Computed values

Cs4ZrSnI12 (space group R-3m) (+2.25% biaxial strain in the (11-20) plane) was studied in DFT (PBE) (remark: doubtful), where its directionally averaged hole effective mass (harmonic mean) equals 1.059 m0.

Within DFT (PBEsol), Ti2PdNiSi4 (space group Pm) (+2.4% uniaxial strain along [001]) is found to have a DOS within ~0.2 eV of E_F of 0.494 states/eV per atom, an energy difference ΔE with respect to the unstrained lattice of 2.477 meV per atom and a uniaxial tensile stress (negative in compression) of 2.196 GPa.

Within DFT (PBEsol), ScInO3 (space group I4/mcm) is found to have an E_f of -2.1 eV per atom.

A nanosheet of PbO (uniaxially strained by +0.5% along a shortest lattice vector) was studied in DFT (PBEsol), where its calculated energy band gap equals 2.6 eV.

In5PAs4 (space group I-4m2, no. 119) (under uniaxial strain of -1.5% in the [110] direction) was studied in hybrid DFT (HSE06) (remark: doubtful: the k-mesh, or the interpolation on it, may be too coarse), where its calculated energy band gap equals 0.5 eV.

YInGa2N4 (space group P2/m) was studied in PET-MAD-S 1.6 (machine-learned potential), where its lowest zone-center optical phonon frequency (negative if imaginary) equals 92.54 cm⁻¹.

Within r²SCAN+D3(BJ)-ATM, MgTiO3 (space group P4mm) is found to have a low-frequency dielectric constant of 13. When MgTiO3 (R-3) is measured, the static permittivity is 17 (ceramic, at 1 MHz).

Within HSE06@PBE, Cd4SSe2Te (space group Pm, no. 6) is found to have a calculated minimum direct band gap of 0.953 eV.

Within PET-OMat-S (machine-learned potential), YAlS3 (space group R-3c, no. 167) (under an applied pressure of 2.5 GPa) is found to have a ΔH relative to Pm-3m of -337.5 meV per atom.

GeS2 (space group P42/nmc) (-4.5% biaxial strain in the (001) plane, other dimensions held) was studied in GW (G0W0@PBE), where its calculated energy band gap equals 2.5 eV. When unstrained GeS2 (amorphous) is measured, the optical gap is 3.07 eV (298 K, Tauc gap).

TaSbSe5 (space group P2/m, no. 10) was studied in DFT (PBE), where its DOS within ~0.4 eV of E_F equals 0.435 states/eV per atom.

CaCdSn2O6 (space group R3, no. 146) was studied in DFT (PBE), where its average volume per atom equals 14 Å³/atom.

CsRbTiCl6 (space group F-43m) was studied in SevenNet-0 (machine-learned potential) (remark: without LO-TO splitting), where its highest optical phonon frequency at Γ equals 304 cm⁻¹.

In5GaAl2N8 (space group Cm, no. 8) was studied in DFT (r2SCAN), where its shortest In–neighbor distance in the first coordination shell equals 2.097 Å and its maximum first-shell In–neighbour separation r_max equals 2.224 Å.

MoH (space group P4_2/mmc, no. 131) was studied in DFT (PBEsol), where its average volume per atom equals 9 Å³/atom.

Al3Ag (space group Pm-3m, no. 221) (in the unit cell of Pt3Ag) was studied in EAM (force field), where its longitudinal sound speed in the polycrystalline material equals 6.011 km s⁻¹, its polycrystalline transverse sound velocity equals 3.157 km s⁻¹ and its θ_D from elastic constants equals 425.6 K.

Within MACE-MPA-0 (machine-learned potential), Hf3O8 (space group Cmmm, no. 65) is found to have an average volume per atom of 14 Å³/atom.

Within WC, anti-NiAs-type RhB is found to have an average volume per atom of 10 Å³/atom.

Within DFT (PBEsol), CdGePAs (space group R3m, no. 160) is found to have a cell parameter a of 4.074 Å, a lattice parameter c of 20.16 Å, a crystallographic density D_x of 5.003 g/cc, a mean NN distance of 2.450 Å, a shortest As–neighbor distance in the first coordination shell of 2.381 Å and a maximum first-shell As–neighbour separation r_max of 2.538 Å.

Mg3SSe2 (space group P3m1) was studied in DFT (PBEsol), where its electron effective mass m* equals 0.21 m0.

Within DFT (r2SCAN), W2AlN3 (space group P-6m2, no. 187) is found to have a calculated energy band gap of 0.0 eV.

Within DFT (PBE), Ni2InSb (space group Immm, no. 71) (under an applied pressure of 6 GPa) is found to have a DOS within ~0.2 eV of E_F of 0.522 states/eV per atom and an average electron speed at the Fermi level of 4.724 10⁵ m/s.

Within DFT (PBEsol), BP (space group P-6m2, no. 187) is found to have a DOS within ~0.2 eV of E_F of 0.300 states/eV per atom, an average electron speed at the Fermi level of 15.04 10⁵ m/s and a total energy per atom referenced to the zinc-blende (B3) structure of 1221 meV per atom.

Within SevenNet-l3i5 (machine-learned potential), IrCu (space group P6_3/mmc, no. 194) is found to have an average volume per atom of 14 Å³/atom.